4H-silicon carbide, C-site Er, 4H structure, erbium relaxes away from the quasi-cubic carbon site, net charge +2, 1 electron unpaired by r2SCAN -> on-site force constant of Er (softest direction) 9.5 eV/Å², on-site force constant of Er (intermediate direction) 18.9 eV/Å², on-site force constant of Er (stiffest direction) 40.3 eV/Å²